## O2 interstitial in amorphous In-Zn oxide with a cation ratio of In:Zn = 1:3, site by a void, relaxed structure for q = 0: triplet O2, r(O–Zn) = 2.30 Å at one end, no O–metal bond at the other
DFT-r2SCAN results
remark: a learned potential made the glass; not checked against measurements, and a related check on crystals missed; one site in one model
transition level (0/−2) below Ec: 0.23 eV
acceptor level (0/−1) below Ec: 0.34 eV
double acceptor level (−1/−2) below Ec: 0.13 eV

## gaseous Ru(C2H4)⁺, quartet, cation of: (ethylene)ruthenium
PBE0-D3(BJ)//ωB97X-D3(BJ) results
remark: the doublet is spin-contaminated, so the true gap may differ much
electronic energy of the doublet relative to the quartet: 0.55 eV

## MoBr3 on Si-terminated tetragonal MoSi2(112)
RPBE//rev-vdW-DF2 results
remark: the same calculation in rev-vdW-DF2 missed its lab check
adsorption energy, with more negative values meaning stronger binding: -3.67 eV
formation energy with Mo(s), HBr(g) and H2(g) as reference states: -3.32 eV

## gas-phase electron–RhF(CO)3 collision process yielding the Rh(CO)3⁺ fragment ion, a neutral F atom and 2 free electrons
ωB97M-V//ωB97X-D3(BJ) results
remark: not checked against measurements
thermochemical threshold Eth(0 K): 11.60 eV

## interstitial H in a stack of amorphous HfO2 between W(110) electrodes with 6.2 more O per nm², 3.8 Å inside the electrode from interface 1, 8.8×10¹³ per cm²
DFT-PBEsol results
remark: one site in one model
Bader charge of the H atom: -0.52 e

## amorphous InGaZnO4, O atom (neighbours Zn at 1.87 Å (which has 4 O), Zn at 1.93 Å (5 O), Ga at 1.95 Å (5 O); 2.6 Å from the defect) at interstitial H (charge -1; as H on metal; nearest metals Ga at 1.8 Å, In at 1.9 Å, Ga at 2.7 Å, Zn at 3.0 Å and In at 3.1 Å)
DFT-r2SCAN results
remark: not checked against measurements; a learned potential made the glass; usually not the lowest form at this charge; without the cell's charged background, about 0.2 eV higher per unit of positive charge; with the core hole its sign may differ
initial-state O 1s core-level binding energy shift relative to the O average in the defect-free film: -0.43 eV
initial-state contribution to the O 1s binding energy shift, referenced to the same atom with no defect present: -0.59 eV

## hexagonal La2O3 in P-3m1, vacancy of La next to interstitial H, charge -2, atom: O with 1 H at 0.97 Å and 3 La at 2.52 to 2.55 Å, 1.0 Å from the defect
PBEsol ΔSCF on r2SCAN geometries results
remark: such values missed their lab check
ΔEB(O 1s) relative to the same site in the perfect lattice: 1.66 eV
O 1s core-level shift with respect to the site-averaged pristine bulk value: 1.79 eV

## hydroxylated monoclinic HfO2(-111) surface (2.3 terminal OH/nm², 2.3 bridging OH/nm²), F atom (bonded to Hf, and to Hf of the surface; one of 2 alike) of intact adsorbed HfF4, adsorption density 0.76 nm⁻²
PBEsol ΔSCF on r2SCAN+rVV10 geometries results
remark: not checked against measurements
F 1s CLS vs. Hf-bonded F in gas-phase HfF4: -2.12 eV

## gas-phase dissociative electron attachment e⁻ + SnCl3(NEt2) → SnCl3⁻ + NEt2
ωB97M-V//ωB97X-D3(BJ) results
remark: not checked against measurements
thermochemical threshold Eth(0 K): -1.56 eV

## the gas-phase dissociation GaEt2Cl → GaEt2 + Cl
ωB97M-V//ωB97X-D3(BJ) results
remark: not checked against measurements
0 K bond dissociation energy: 4.73 eV

## amorphous oxide of Ga and Zn in the atomic ratio 2:1, O atom (bonded to 3 Ga; 2.93 Å from the defect) at an O vacancy (charge 0; the missing O was bonded to 2 Ga and 2 Zn; nearest metals Ga at 1.4 Å, Ga at 1.6 Å, Zn at 2.1 Å, Zn at 2.6 Å and Ga at 3.4 Å)
HSE06 on r2SCAN geometries results
remark: such values missed their lab check; a learned potential made the glass
¹⁷O QCC (C_Q): 5.99 MHz

## protonolysis channel of the gas-phase ScCl3 + (CH3)3CNH2 reaction leading to Sc((CH3)3CNH)Cl2 + HCl
collision-limit rate theory on ωB97M-V//ωB97X-D3(BJ) results
remark: this method missed its lab check on rates; no saddle was found, and the real rate may be far lower; the pair may be trapped as a complex
decadic logarithm of an upper limit on the reaction rate constant in cm³ per molecule per second at 100 °C in the high-pressure limit: -22.5
decadic logarithm of an upper limit on the reaction rate constant in cm³ per molecule per second at 200 °C in the high-pressure limit: -20.0
decadic logarithm of an upper limit on the reaction rate constant in cm³ per molecule per second at 300 °C in the high-pressure limit: -18.3
decadic logarithm of an upper limit on the reaction rate constant in cm³ per molecule per second at 400 °C in the high-pressure limit: -17.2

## monoclinic ZrO2 in P21/c, interstitial N, charge +2, spin 1/2, about C1 symmetry, nucleus: O with 1 N at 1.36 Å and 3 Zr at 2.26 to 2.44 Å, 1.36 Å from the atom with the most spin
DFT-HSE06 results
¹⁷O HFC principal value Aii (lowest in magnitude): 6.82 MHz
¹⁷O A-tensor eigenvalue of intermediate magnitude: 9.30 MHz
largest-magnitude principal value of the ¹⁷O hyperfine tensor: -60.0 MHz
A_iso^core(¹⁷O): 16.3 MHz

## amorphous-phase SiO2, one CH4 molecule, lowest-energy interstitial site of one cell, centre 3.51 Å from the nearest pristine host atom, shortest contact with the host H···O 2.87 Å, static configuration
r2SCAN+rVV10 results
remark: a learned potential made the glass
7th highest harmonic normal-mode frequency of the gas species with the glass network fixed: 1310 cm⁻¹
8th highest harmonic normal-mode frequency of the gas species with the glass network fixed: 1310 cm⁻¹
9th highest harmonic normal-mode frequency of the gas species with the glass network fixed: 1300 cm⁻¹
10th highest harmonic normal-mode frequency of the gas species with the glass network fixed: 150 cm⁻¹
11th highest harmonic normal-mode frequency of the gas species with the glass network fixed: 70 cm⁻¹

## P substituting for one Al atom in the top layer of Al/Ru-terminated RuAl(110)
rev-vdW-DF2 results
remark: this method missed its lab check on pure metals
reaction energy of P-for-Al substitution by PH3 gas, with 3/2 H2(g) and solid Al as by-products: -0.99 eV
energy of the impurity at this site relative to the same kind of site 4.2 Å deep (negative means more stable here): -0.54 eV

## alpha-Al2O3 in R-3c, Co in an interstitial position (Co_i), spin-polarized, total moment 2 μB at charge state +3 and 3 μB at charge state +2, not the lowest-energy structure but a metastable one at charge state +3
HISS results
remark: a lower electronic state was found; such values missed their lab check
spectral width of the emission at T = 0 K (e⁻ capture, initial q = +3): 0.89 eV